Computed values

DFT (PBE) run on cubic Be5Pd in F-43m, #216, -0.5% biaxial strain in the (110) plane finished: density of states within about 0.2 eV of the Fermi energy = 0.150 states/eV per atom, energy difference ΔE with respect to the unstrained lattice = 0.523 meV/atom, direction-averaged in-plane stress σip (positive for tension) = -1.848 GPa
rev-vdW-DF2 run on MgCd2Sn3O6 in P4mm finished: enthalpy of formation = -1.31 eV/atom
DFT (PBE) run on Sn2S3Te in P3m1, on the lattice of Mo2S3Te finished: density of states within about 0.2 eV of the Fermi energy = 0.303 states/eV per atom
DFT (r2SCAN) run on orthorhombic Nb3VO8 in Cmmm, #65, +1.2% uniaxial strain along [001] finished: lattice parameter a = 6.681 Å, b lattice parameter = 6.743 Å, c lattice constant = 6.143 Å, crystal density = 5.492 g/cc, mean nearest-neighbour distance = 2.001 Å, minimum first-shell coordination distance d_min of V = 1.985 Å
SevenNet-l3i5 (machine-learned potential) run on ilmenite ZnSnO3 finished: E − E(R32) = -9.67 meV/atom
DFT (PBEsol) run on tetragonal Na3VO4 in I-42m, #121, +2.4% biaxial strain in the (001) plane finished: atomic volume = 15.1 A^3/atom
PET-OMat-S+D3(BJ) (machine-learned potential) run on α-PbO in P4/nmm, -1.5% biaxial strain in the (001) plane finished: minimum optical phonon frequency ω_min at the Γ point (imaginary modes negative) = 83.06 cm⁻¹
DFT (PBEsol) run on tetragonal CaZnMnO4 in I4mm, #107 finished: net magnetization = 0.00 μ_B/atom